Calculated properties

TaW₂Mo₈(001) [No. 12], 17.8 Å film; GGA-PBEsol; specific surface energy: 3.6 J/m²
Ni2AgSn4 [C2/m]; r2SCAN+rVV10; DOS within ~0.4 eV of EF: 0.339 states/eV per atom